First-principles data

Formula; Symmetry; System; Functional; Remark; ¹⁷O A-tensor eigenvalue of smallest magnitude [MHz]; Oxygen-17 hyperfine interaction tensor eigenvalue with the middle absolute value [MHz]; Principal component of A(¹⁷O) with the largest absolute value [MHz]; Core spin-polarisation contribution to A_iso(¹⁷O) [MHz]
hafnon (HfSiO₄); -; Si monovacancy, charge -2, spin 1, about C2 symmetry, nucleus: O with 2 Hf at 2.05 to 2.13 Å and 1 O at 2.22 Å, with the most spin, mean of 2 alike; HSE; this charge is never the stable one; 31.7; 33.2; -163; 55.7
α-Al2O3; R-3c; interstitial Fe, charge +3, spin 1/2, about Ci symmetry, nucleus: O with 1 Fe at 1.88 Å and 4 Al at 1.91 to 2.15 Å, 1.88 Å from the atom with the most spin, mean of 2 alike; HSE; -; 1.37; -6.56; 7.02; -0.28
anatase (TiO₂); -; titanium–oxygen divacancy, charge -1, spin 1/2, about Cs symmetry, nucleus: O with 3 Ti at 1.93 to 2.00 Å, 2.66 Å from the atom with the most spin, mean of 2 alike; HSE; this charge is never the stable one; -3.40; -3.65; -24.9; 5.92
monoclinic ZrO2; P21/c; vacancy of O next to a vacancy of Zr, charge -3, spin 1/2, on the O site with 3 Zr at a mean 2.09 Å, about C1 symmetry, nucleus: O with 2 Zr at 1.94 to 1.95 Å, 3.66 Å from the atom with the most spin; HSE; -; -3.90; -3.97; -7.07; 0.69
bixbyite In₂O₃; -; substitutional N on the O site next to substitutional N on the O site, charge +1, spin 1/2, about C2 symmetry, nucleus: O with 4 In at 2.13 to 2.24 Å, 2.77 Å from the atom with the most spin, mean of 2 alike; HSE; -; -10.7; -11.0; -23.9; 3.29
rutile GeO₂; -; Ge monovacancy, charge -1, spin 1/2, about Cs symmetry, nucleus: O with 1 O at 1.33 Å, part of the defect and with the most spin; HSE; the state is in doubt; 75.1; 77.9; -322; 113
InGaZnO4; P2/m; N on O's site next to a vacancy of O, Ga and Zn ordered in rows, charge 0, spin 1/2, on the O site with 2 Ga and 2 Zn at a mean 1.99 Å and the O site with 2 Ga and 2 Zn at a mean 2.03 Å, about C1 symmetry, nucleus: O with 2 Ga at 1.88 to 2.07 Å and 2 Zn at 2.02 to 2.04 Å, 2.07 Å from the atom with the most spin; HSE; this charge is never the stable one; -51.9; -52.0; -79.5; 6.63
alpha-quartz SiO₂; -; substitutional Cu on the Si site, charge 0, spin 3/2, about C2 symmetry, nucleus: O with 1 Si at 1.63 Å and 1 Cu at 1.78 Å, 1.78 Å from the atom with the most spin, mean of 2 alike; HSE; -; -1.12; -6.90; -50.7; 19.4
wurtzite ZnO; -; substitutional N on the O site, charge 0, spin 1/2, about Cs symmetry, nucleus: O with 4 Zn at 1.97 to 1.99 Å, 3.16 Å from the atom with the most spin, mean of 2 alike; HSE; its structure isn't quite that of the measured centre; -2.91; -3.02; -17.9; 4.10
baddeleyite-type HfO₂; -; Fe interstitial defect, charge +1, spin 3/2, about Ci symmetry, nucleus: O with 4 Hf at 2.16 to 2.26 Å, 3.11 Å from the atom with the most spin, mean of 2 alike; HSE; -; 1.00; 1.41; 1.58; -0.19
β-Ga₂O₃; No. 12; substitutional Mg on the Ga site, charge 0, spin 1/2, on the Ga site with 6 O at a mean 2.00 Å, about C1 symmetry, nucleus: O with 3 Ga at 1.84 to 1.96 Å, 3.05 Å from the atom with the most spin; HSE; -; 0.05; 0.16; -11.6; 3.05
rutile SnO2; P42/mnm; Fe on Sn's site, charge 0, spin 2, about D2h symmetry, nucleus: O with 3 Sn at 2.05 to 2.07 Å, 4.69 Å from the atom with the most spin, mean of 2 alike; HSE; -; -1.42; -1.45; -2.54; 0.22
4H-SiC; P63mc; interstitial C next to interstitial O, 4H polytype, charge -1, spin 1/2, about Cs symmetry, nucleus: O with 1 C at 1.42 Å and 3 Si at 1.93 to 1.94 Å, part of the defect, 2.22 Å from the atom with the most spin; HSE; -; -0.02; 2.45; 3.40; 0.35
cubic Y₂O₃; -; Y monovacancy, charge +1, spin 1, on the Y site with 6 O at a mean 2.28 Å, about C1 symmetry, nucleus: O with 3 Y at 2.28 to 2.40 Å, with the most spin; HSE; the state is in doubt; 42.5; 43.2; -148; 53.6
B1 MgO; -; H interstitial defect next to a H interstitial defect, charge +1, spin 1/2, about D2h symmetry, nucleus: O with 6 Mg at 2.07 to 2.16 Å, 3.07 Å from the atom with the most spin, mean of 4 alike; HSE; this charge is never the stable one; -10.4; -10.4; -17.7; 1.56
Si2N2O; Cmc21; vacancy of O next to a vacancy of Si, charge -3, spin 1/2, about C1 symmetry, nucleus: O with 2 Si at 1.63 Å, 3.83 Å from the atom with the most spin; HSE; -; -4.52; -4.60; -5.83; 0.18